[DFT-PBEsol] BaSnP2O8 (P-3m1): elastic stiffness constant C33 = 88.25 GPa, elastic stiffness constant C44 = 36.99 GPa
[non-SCC DFTB (tight binding)] silicon dioxide (P6_222), +0.8% biaxial strain in the (10-10) plane: strain energy Es = 1.122 meV atom⁻¹, average in-plane stress (tensile positive) = 1.728 GPa
[DFT-r2SCAN] NaPSe2 (C2/m): ρ = 3.319 g/cm3, average nearest-neighbor distance = 2.443 Å, a = 8.534 Å, length of lattice vector b = 8.378 Å, unit-cell edge length c = 6.005 Å, lattice angle β of the conventional cell = 98.95 °
[PET-OMat-S (machine-learned potential)] PtTiN2 (R-3m): formation energy per atom = -0.13 eV/atom